Crystal & Space group & Case & Functional & Remark & Result \\
\hline
reaction Rh(C2H4)2(acac)* → Rh(CH3C(O)CHC(CH2)O)(C2H4)2* + H* on Rh(111) precovered with 15.9 Si per nm² & - & 1.57 nm² cell, acac: acetylacetonate & harmonic transition-state theory on RPBE//rev-vdW-DF2 & the reactant is unbound in this method, so this means little & log10(k$_{f}$/s⁻¹) at 200 °C -7.9; log10(k$_{f}$/s⁻¹) at 300 °C -4.4; log10(k$_{f}$/s⁻¹) at 400 °C -1.9 \\
TiN(001)/a-ZrO$_{2}$/TiN(001) stack with 5.2 extra O atoms per nm² & - & O atom (bonded to 3 Zr at 2.07 to 2.23 Å; 0.6 Å from the defect's centre; 4.5 Å into the amorphous ZrO2 from the electrode's outer plane) at an O vacancy (3.9 Å into the amorphous ZrO2 from the electrode's outer plane) in a stack & r2SCAN ΔSCF & atoms' shifts narrowly missed their lab check; one small model of the interface; includes a wider rearrangement of the stack; atoms move off their sites; the defect has rebonded away from its first site & E$_{B}$(O 1s, with defect) − E$_{B}$(O 1s, same atom without defect) 0.37 eV \\
alpha-Al$_{2}$O$_{3}$ & - & chromium at the aluminum position (Cr$_{\mathrm{Al}}$), within the relaxation time approximation at 300 K, 1 × 10^20 defects per cm^3, each with charge -1 and 4 unpaired electrons, no scattering by free carriers & r2SCAN + T-matrix and Boltzmann transport & this method missed its lab check on dopants that give free carriers; the defect's scattering is probably a little low; leaves out scattering by the defect's spin or reorientation & phonon frequency f_50 at 50% of the accumulated κ$_{ph}$ 4.7 THz; MFP at the 50% point of the phonon thermal conductivity accumulation function 38 nm \\
beta-Si$_{3}$N$_{4}$ (0001) surface, 6.0 NH$_{2}$/nm² + 6.0 NH/nm² & - & reaction N-SiH2(NHtBu)* + NH2 → N-SiH2(NH2)* + NHtBu (ligand's substitution by a radical; following N-H* + SiH2(NHtBu)2 → N-SiH2(NHtBu)* + tBuNH2; the grafted Si is bonded to one NH of the surface), 1.50 nm² slab cell & transition-state theory on HSE06-D3(BJ)//r2SCAN+rVV10 & not checked against measurements; a barrierless path may exist & log10 of the rate in s⁻¹ per unoccupied site for gas-phase reactant at 1 Torr crossing the barrier at 100 °C 2.9; log10 of the rate in s⁻¹ per unoccupied site for gas-phase reactant at 1 Torr crossing the barrier at 200 °C 2.8; log10 of the rate in s⁻¹ per unoccupied site for gas-phase reactant at 1 Torr crossing the barrier at 300 °C 2.7; log10 of the rate in s⁻¹ per unoccupied site for gas-phase reactant at 1 Torr crossing the barrier at 400 °C 2.6; base-10 logarithm of the rate constant (s⁻¹) at 100 °C, with the start of the path as the reference state 10.9; base-10 logarithm of the rate constant (s⁻¹) at 200 °C, with the start of the path as the reference state 11.2 \\
V at an Ti site in a-Ti$_{35}$Al$_{15}$N$_{50}$ & - & avg. over sites & r2SCAN & a learned potential made the glass & Q$_{B}$(V) 1.52 e; volume assigned to vanadium by Bader partitioning of the charge density 9.6 Å^3; magnetic moment per V atom 1.20 Bohr magnetons; minimum interatomic distance to V 1.94 Å \\
H/Si(110) at 1 ML coverage (one H atop each surface Si) & - & band of the antisymmetric Mo-O stretch of O bonded to Mo (one mode per cell) at the reacting site after the step Si-H* + MoO2Cl2 → Si-MoO2Cl* + HCl, lateral cell size 1.3 nm² & PBEsol & not checked against measurements; another conformer than in r2SCAN+rVV10; a dipole slope is far from the other methods'; the product may have lower forms; rough, from few k-points & I$_{IR}$ per cell (in-plane, x + y) 300 km/mol \\
HCOOH* → COOH* + H* step on ruthenium(0001) carrying 1.3 preadsorbed 1,3-cyclohexadiene (chd) molecules per nm² & - & 1.59 nm² cell, chd: 1,3-cyclohexadiene & RPBE//rev-vdW-DF2 & the search may have missed a lower arrangement of the layer; the clean surface's cell may differ in width & ΔE$_{TS}$ relative to the clean surface (gas-phase reference for both) 0.05 eV \\
amorphous In-Ga-Zn oxide (In:Ga:Zn = 10:1:1) & - & In atom (bonded to 5 O; 3.58 Å from the defect) at an O vacancy (charge +2; the missing O was bonded to 2 In and 1 Zn; nearest metals Zn at 2.2 Å, In at 2.3 Å, In at 2.9 Å, Ga at 3.0 Å and In at 3.6 Å) & LAK on r2SCAN geometries & such values missed their lab check, which had only other elements; a learned potential made the glass & QCC C_Q for In-115 -165 MHz \\
alpha-quartz SiO2 & P3221 & Mg on Si's site next to Zr on Si's site, charge -2, atom: O with 1 Zr at 1.84 Å and 1 Mg at 1.92 Å, 1.8 Å from the defect & r2SCAN ΔSCF & such values missed their lab check & O 1s core-level shift relative to the perfect crystal -4.91 eV; initial-state component of the oxygen 1s XPS chemical shift, referenced to the defect-free host -3.75 eV; ΔE$_{B}$(O 1s) due to final-state effects (vs. the pristine host) -1.16 eV \\
a-In–Ga–Zn–O with cation ratio In:Ga:Zn = 2:1:3 & - & O atom (bonded to 1 In and 2 Zn; to 1 In and 3 Zn without the defect; 3.09 Å from the defect) at an O vacancy (charge +2; the missing O was bonded to 2 In and 2 Zn; nearest metals In at 2.3 Å, In at 2.6 Å, Zn at 2.7 Å, Zn at 3.0 Å and Zn at 3.1 Å) & r2SCAN & not checked against measurements; a learned potential made the glass; without the cell's charged background, about 0.2 eV higher per unit of positive charge; with the core hole its sign may differ & O 1s binding energy shift in the initial-state approximation, relative to the O mean in the pristine film -0.23 eV; initial-state oxygen 1s core-electron binding energy minus that of the same atom without the defect -0.07 eV \\
hydrogen–oxygen-vacancy complex in the vicinity of the Si(001)–SiO$_{2}$ interface & - & at a depth of 5.3 Å in amorphous SiO$_{2}$ from interface 1 & HSE06 & one site in one model; one charge is only metastable; this method missed its lab check & 0/-1 CTL with respect to the VBM of Si 1.37 eV \\
an interstitial O2 molecule in amorphous InGaZnO4 (cooled at 3 K/ps) & - & - & r2SCAN & a learned potential made the glass; not checked against measurements; it may sooner change its charge at most sites; a lower hop is often missed; one hop doesn't show how mobile it is; the sites that gave a value needn't be typical & standard deviation of the lowest single-hop O$_{2}$ migration barrier over void-adjacent sites in charge state 0 0.75 eV \\
1:2:4 reaction of gaseous ZrBr$_{4}$, SiHCl$_{3}$ and H$_{2}$ yielding one formula unit of solid ZrSi$_{2}$ plus 4 HBr(g) and 6 HCl(g) & - & - & rev-vdW-DF2 & this method missed its lab check, putting depositions too far uphill & reaction energy from total electronic energies 7.94 eV; reaction free energy ΔG(T = 200 °C, p$_{i}$ = 1 bar for each gas) 5.90 eV; reaction free energy ΔG(T = 300 °C, p$_{i}$ = 1 bar for each gas) 5.49 eV; reaction free energy ΔG(T = 400 °C, p$_{i}$ = 1 bar for each gas) 5.09 eV \\
heavily antimony-doped GaN (P63mc, 2.78% of the nitrogen replaced, 1.2×10²¹ dopant atoms/cm³) & - & periodic neutral impurities, r2SCAN lattice of the undoped host, spin-orbit coupling neglected & r2SCAN & not checked against measurements & calculated lowest in-gap impurity band centre, E − E$_{VBM}$ 0.69 eV; calculated lower edge of the lowest in-gap impurity band relative to the VBM 0.37 eV; calculated top of the lowest impurity band in the gap above the valence band edge 1.29 eV; occupation of the lowest impurity band in the band gap 100 %; PDOS weight on Sb of the lowest in-gap impurity state 37 %; Sb-neighbor share of the lowest in-gap impurity band 18 % \\
the reaction Hf(CH3)2* + H* → Hf(CH3)* + CH4* on Hf/N-terminated HfN(100) & - & - & r2SCAN+rVV10//rev-vdW-DF2 & this method puts whole depositions too far uphill & reaction energy at infinite separation of the adsorbed species 1.31 eV \\
wurtzite GaN & - & manganese at the gallium position (Mn$_{\mathrm{Ga}}$), charge state +2, 2 unpaired electrons & HSE06 & from a small supercell, whose images affect the defect strongly & nearest-neighbor Mn–N distance (4 N atoms) 1.81 Å; Mn–N bond-stretching stiffness for each of the 4 N atoms closest to Mn 10.8 eV/Å² \\